First-principles data

| formula | space group | theory | remark | mean electron effective mass [electron masses] |
|---|---|---|---|---|
| TlGeSbBr₆ | P312, trigonal | r2SCAN | doubtful | 0.45 |